a-InGaZnO4 model prepared by cooling at 3 K/ps, O atom (bonded to 1 In, 1 Ga and 1 Zn at 1.88 to 2.09 Å), quenched structure 3, no defects; r2SCAN with semicore states (remark: such values missed their lab check; a learned potential made the glass); ¹⁷O C_Q: 4.29 MHz
amorphous multicomponent oxide with In, Ga and Zn cations in a mole ratio of 4:1:1, O atom (bonded to 2 In, 1 Ga and 1 Zn; 2.85 Å from the defect) at an O vacancy holding one H (charge +1; as H on metal; the missing O was bonded to 2 In, 1 Ga and 1 Zn; nearest metals In at 2.1 Å, Ga at 2.1 Å, In at 2.2 Å, Zn at 2.4 Å and Zn at 3.4 Å); HSE06 on r2SCAN geometries (remark: such values missed their lab check; a learned potential made the glass); ¹⁷O C_Q: -4.51 MHz
amorphous ternary oxide containing indium and zinc in a mole ratio of 1 to 3, O atom (bonded to 1 In and 3 Zn at 1.96 to 2.12 Å), quenched structure 4, no defects; LAK on r2SCAN geometries (remark: such values missed their lab check; a learned potential made the glass); ¹⁷O C_Q: -2.79 MHz
amorphous In-Ga-Zn oxide (In:Ga:Zn = 3:1:2), O atom (bonded to 3 In and 1 Zn; 3.99 Å from the defect) at an O vacancy (charge +2; the missing O was bonded to 2 In, 1 Ga and 1 Zn; nearest metals In at 2.1 Å, In at 2.3 Å, Ga at 2.4 Å, Zn at 2.9 Å and Ga at 3.3 Å); DFT (r2SCAN) (remark: such values missed their lab check; a learned potential made the glass; includes a lasting rearrangement of the glass; the sign means little, as η is near 1); ¹⁷O C_Q: -2.20 MHz; quadrupolar asymmetry: 0.98
amorphous multicomponent oxide with In, Ga and Zn cations in a mole ratio of 2:1:2, O atom (bonded to 2 In and 2 Ga; 2.71 Å from the defect) at an O vacancy (charge 0; the missing O was bonded to 1 In and 2 Ga; nearest metals Ga at 1.2 Å, In at 1.9 Å, Ga at 2.1 Å, Ga at 3.3 Å and Zn at 3.4 Å); HSE06 on r2SCAN geometries (remark: such values missed their lab check; a learned potential made the glass; it may ionize in a larger cell); ¹⁷O C_Q: -3.00 MHz
amorphous ternary oxide containing gallium and zinc in a mole ratio of 1 to 2, O atom (bonded to 2 Ga and 1 Zn at 1.84 to 1.96 Å), quenched structure 1, no defects; HSE06 on r2SCAN geometries (remark: such values missed their lab check; a learned potential made the glass); ¹⁷O C_Q: 4.98 MHz
amorphous multicomponent oxide with In, Ga and Zn cations in a mole ratio of 1:2:1, O atom (bonded to 2 In and 1 Ga; 3.67 Å from the defect) at interstitial H (charge -1; as a hydroxyl; nearest metals Ga at 2.4 Å, Zn at 2.5 Å, Zn at 2.5 Å, In at 2.6 Å and Ga at 2.8 Å); LAK on r2SCAN geometries (remark: such values missed their lab check; a learned potential made the glass; metals trap two of the electrons, and in HSE06 such forms are almost never as stable as charge +1); ¹⁷O C_Q: 4.95 MHz
amorphous In2O3, O atom (bonded to 4 In; 3.85 Å from the defect) at interstitial H (charge -1; as a hydroxyl; nearest metals In at 2.5 Å, In at 2.5 Å, In at 2.6 Å, In at 2.8 Å and In at 2.8 Å); HSE06 on r2SCAN geometries (remark: such values missed their lab check; a learned potential made the glass; it may ionize in a larger cell; metals trap two of the electrons, and in HSE06 such forms are almost never as stable as charge +1; includes a lasting rearrangement of the glass); ¹⁷O C_Q: 2.74 MHz
amorphous multicomponent oxide with In, Ga and Zn cations in a mole ratio of 1:4:1, O atom (bonded to 1 In and 2 Ga at 1.87 to 2.18 Å), quenched structure 1, no defects; DFT (r2SCAN) (remark: such values missed their lab check; a learned potential made the glass); ¹⁷O C_Q: 5.88 MHz; quadrupolar asymmetry: 0.11
amorphous multicomponent oxide with In, Ga and Zn cations in a mole ratio of 5:1:3, O atom (neighbours Ga at 1.89 Å (which has 4 O), Zn at 2.02 Å (4 O), In at 2.24 Å (6 O), In at 2.42 Å (5 O); 2.7 Å from the defect) at an O vacancy (charge 0; the missing O was bonded to 4 In; nearest metals In at 1.7 Å, In at 1.9 Å, In at 2.1 Å, In at 2.6 Å and Zn at 3.2 Å); LAK on r2SCAN geometries (remark: such values missed their lab check; a learned potential made the glass; it may ionize in a larger cell); ¹⁷O C_Q: 1.77 MHz; quadrupolar asymmetry: 0.37
amorphous multicomponent oxide with In, Ga and Zn cations in a mole ratio of 2:1:1, O atom (bonded to 1 In, 1 Ga and 1 Zn; 2.95 Å from the defect) at interstitial H (charge -1; as a hydroxyl; nearest metals Zn at 2.5 Å, Zn at 2.6 Å, Ga at 2.7 Å, In at 2.8 Å and Ga at 3.0 Å); LAK on r2SCAN geometries (remark: such values missed their lab check; a learned potential made the glass; the structure isn't a minimum in HSE06; metals trap two of the electrons, and in HSE06 such forms are almost never as stable as charge +1; includes a lasting rearrangement of the glass); ¹⁷O C_Q: 3.68 MHz
amorphous ternary oxide containing gallium and zinc in a mole ratio of 5 to 1, O atom (bonded to 3 Ga and 1 Zn; 2.49 Å from the defect) at an O vacancy holding one H (charge -1; as H on metal; the missing O was bonded to 3 Ga; nearest metals Ga at 1.6 Å, Ga at 1.8 Å, Ga at 2.1 Å, Ga at 3.4 Å and Ga at 3.4 Å); HSE06 on r2SCAN geometries (remark: such values missed their lab check; a learned potential made the glass; metals trap two of the electrons, and in HSE06 such forms are almost never as stable as charge +1); ¹⁷O C_Q: 3.42 MHz